DFT results

* Y4InSe3 (I4/mmm), (100) surface, 5.8 Å film: r²SCAN electron work function 3.35 eV
* ScZr$_2$Co (Pnma), (100) facet, slab thickness = 9.2 Å: HSE06 electron work function 3.46 eV
* Ta$_2$VC$_2$ (R$\bar{3}$m), (11$\bar{2}$0) facet, slab thickness = 4.6 Å: PBEsol electron work function 3.82 eV
* Pt$_3$AuZn$_2$ (P4/mmm), (110) facet, slab thickness = 4.0 Å: HSE06 electron work function 5.09 eV
* Ba$_2$RhNi$_2$ (R$\bar{3}$m), (11$\bar{2}$0) facet, slab thickness = 4.2 Å: HSE06 electron work function 2.62 eV
* MgYAl$_4$, (100)-oriented slab, thickness ≈ 9 Å, indexed as {11-20} in the underlying hexagonal cell: HSE06 electron work function 4.09 eV
* V3Mo2Ru (P4/mmm), (101) surface, 11.4 Å film: MGGAC electron work function 3.88 eV
* Ti$_3$Au$_4$ (I4/mmm), (100) facet, slab thickness = 8.4 Å: r²SCAN electron work function 4.03 eV
* W2MoGe2Si4 (I4mm), (110) surface, 9.1 Å film: r2SCAN+SOC electron work function 4.26 eV
* Pd$_3$Ag$_4$ (Immm), (010) facet, slab thickness = 4.0 Å: r²SCAN (remark: doubtful) electron work function 4.57 eV
* V$_8$Mo (I4/mmm), (101) facet, slab thickness = 11.3 Å: r2SCAN+SOC electron work function 3.88 eV
* Cu$_6$Zn$_5$Al (Cmmm), (010) facet, slab thickness = 12.6 Å: SOGGA electron work function 4.77 eV
* Mn$_3$Co$_2$ (C2/m), (100) facet, slab thickness = 8.2 Å: LDA (remark: doubtful) electron work function 4.49 eV
* Ag$_7$Cu$_3$ (P4/mmm), (101) facet, slab thickness = 8.4 Å: r²SCAN electron work function 4.23 eV
* Nb$_2$PtAl$_3$ (P6$_3$/mmc), (10$\bar{1}$0) facet, slab thickness = 4.5 Å: r2SCAN+SOC electron work function 4.18 eV
* L12 TiIr3 (Pm-3m), (111) surface, 4.4 Å film: HSE06 electron work function 4.81 eV